Calculated properties

| formula | symmetry | functional | formation enthalpy [eV atom⁻¹] |
|---|---|---|---|
| rhombohedral BiFeO3 | R3c | DFT (r2SCAN) | -1.48 |